Q: What does r²SCAN+rVV10 give for bare buckled-dimer Ge(100), p(2×2) cell, following hydrogen adsorption to 12.5 × 10¹⁴ cm⁻² (1.28 nm² slab cell) (remark: a rebuilt layer, which a real surface needn't reach; from a provisional projection)?
A: The mean ICOHP per H-Ge bond, added H with 1 Ge neighbors is -6.03 eV and the ICOBI-derived mean bond order of H–Ge bonds formed by added H having 1 Ge in the first coordination shell is 0.94.